Calculated properties

Within r2SCAN meta-GGA, Ga<sub>5</sub>Si (R-3m) is found to have a V/N of 21.2 A^3/atom.
Within r²SCAN+rVV10, NbO(SeO<sub>3</sub>)F (P2<sub>1</sub>2<sub>1</sub>2<sub>1</sub>) is found to have a magnetic moment per atom of 0.00 μB per atom.
Th4NiC2N2 (I4/mmm) was studied in r2SCAN meta-GGA, where its compression modulus equals 157 GPa.
Within r2SCAN meta-GGA, TiMnAs (P-62m) (remark: the magnetic order is undecided) is found to have a max. atomic moment of 3.03 μB, a saturation magnetization of 0.20 T, a Fermi-level spin polarization magnitude of 7 % and an energy gain of the FM state over the most stable alternative spin configuration of -32 meV per magnetic atom.
Within r2SCAN meta-GGA, bismuth oxyfluoride (BiOF) (I-4) is found to have a density of 7.12 g/cm^3 and a ΔE vs. competing phases of 131 meV/atom. When BiOF (zavaritskite, P4/nmm) is measured, the density is 9.21 g/cm³ (calculated from X-ray cell).
Within r2SCAN meta-GGA, Pt2Au2IrO5 (C2/m) is found to have a ΔH<sub>f</sub> of -0.28 eV/atom.
vanadium dioxide (VO<sub>2</sub>) (P4/nmm) was studied in r²SCAN+U, where its modulus of rigidity (G) equals 46 GPa and its elastic modulus (E) equals 115 GPa.
Within the learned potential PET-MAD, at its own relaxed structure and not DFT's, RuSn (Pm-3m) is found to have a volume after relaxation with a machine learning potential of 16.46 A^3/atom, a formation energy from a machine learning potential at its own optimized geometries of -0.063 eV/atom and a MLIP energy above competing phases (MLIP-relaxed structures) of 62 meV/atom.
Within r2SCAN meta-GGA, BaCuZnF7 (P21/c) is found to have a V/N of 12.9 A^3/atom.
SnRu2Se4 (C2/m) was studied in r²SCAN+rVV10, where its V/N equals 20.3 A^3/atom.
Within r2SCAN meta-GGA, PdB<sub>3</sub> (P-1) is found to have a ΔH<sub>f</sub> of -0.02 eV/atom.
Zn2BeIn4Te9 (C2) was studied in r²SCAN+rVV10, where its magnetic moment per atom equals 0.00 μB per atom.
Within r²SCANh, MgBeB<sub>4</sub>C<sub>4</sub> (Cm) is found to have a theoretical smallest valence-to-conduction band separation at the same k-point of 1.98 eV, a density of 2.40 g/cm^3 and a ΔE vs. competing phases of 38 meV/atom.
TiMo<sub>3</sub>B<sub>8</sub> (Pm) was studied in r2SCAN meta-GGA, where its ΔH<sub>f</sub> equals -0.56 eV/atom.
Within r²SCAN+U, CrV<sub>3</sub>O<sub>8</sub> (C2) is found to have a modulus of rigidity (G) of 78 GPa and an elastic modulus (E) of 197 GPa.
Within r2SCAN meta-GGA, In2MoO3 (P3) is found to have a ΔH<sub>f</sub> of -1.46 eV/atom.
MoH<sub>2</sub>F<sub>8</sub> (Cmc2<sub>1</sub>) was studied in r²SCAN+rVV10, where its magnetic moment per atom equals 0.00 μB per atom.
Within r2SCAN meta-GGA, BaTi<sub>2</sub>Se<sub>5</sub> (P2<sub>1</sub>/m) is found to have a V/N of 26.2 A^3/atom.
The (102) surface of Fe5B3 (I4/mcm) was studied in r2SCAN meta-GGA, where its surface energy σ equals 2.56 J/m^2.
PtAu<sub>2</sub>O<sub>5</sub> (P2<sub>1</sub>/c) was studied in r2SCAN meta-GGA, where its ΔH<sub>f</sub> equals -0.20 eV/atom.
FeSc<sub>3</sub>O<sub>6</sub> (C2) was studied in r²SCAN+U, where its max. atomic moment equals 4.02 μB, its saturation magnetization equals 0.00 T and its energy gain of the FM state over the most stable alternative spin configuration equals -57 meV per magnetic atom.
BaCoN (P6<sub>3</sub>/mmc) was studied in r2SCAN meta-GGA (remark: the magnetic order is undecided), where its magnetic moment per atom equals 0.67 μB per atom.
Nb<sub>4</sub>Mo<sub>9</sub>N<sub>14</sub> (P6<sub>3</sub>/m) was studied in r2SCAN meta-GGA, where its V/N equals 10.6 A^3/atom.
Within r2SCAN meta-GGA, CeCoB<sub>4</sub> (Cmmm) is found to have a magnetic moment per atom of 0.00 μB per atom.
Li<sub>2</sub>Pd(OH)<sub>6</sub> (P-3) was studied in r²SCAN+rVV10, where its magnetic moment per atom equals 0.00 μB per atom.
Within HSE06 hybrid DFT, CaAlIO<sub>6</sub> (P312) is found to have a theoretical E<sub>gap</sub> of 4.87 eV.
Within r2SCAN meta-GGA, Cu2AgIn3 (P6/mmm) is found to have a magnetic moment per atom of 0.00 μB per atom.
Na<sub>2</sub>OsF<sub>7</sub> (P-1) was studied in r²SCAN+rVV10, where its density equals 4.28 g/cm^3, its ΔE vs. competing phases equals 29 meV/atom and its cohesion energy equals 4.16 eV/atom.
Within r2SCAN meta-GGA, the (01-11) surface of alpha-quartz silica is found to have a VBM depth below vacuum of 8.32 eV. Experimentally, SiO2 (amorphous) has an ionisation energy of 9.4 eV.
Within r²SCAN+rVV10, Si<sub>2</sub>O<sub>3</sub>I<sub>2</sub> (Ccc2) is found to have a density of 3.16 g/cm^3, a ΔE vs. competing phases of 64 meV/atom and a cohesion energy of 5.03 eV/atom.
Within r2SCAN meta-GGA, the (116) surface of Ni<sub>2</sub>Pd<sub>5</sub>Sb (I4/mmm) is found to have an E<sub>vac</sub> − E<sub>F</sub> of 4.63 eV.
Within r²SCAN+rVV10, La<sub>2</sub>BiS<sub>5</sub> (P2<sub>1</sub>) is found to have a magnetic moment per atom of 0.00 μB per atom.